## tetragonal ordered Mg0.5Zn0.5O in P4/mmm, #123
PBEsol+D3(BJ) results
computed band gap: 1.77 eV
measured: Mg0.5Zn0.5O (alloy): band gap 4.5 eV (film)